Calculated properties

Formula; Symmetry; Theory; Volume per atom [Å³/atom]
LiAlS2; P-4m2, #115; PET-OMAD-S (machine-learned potential); 19.3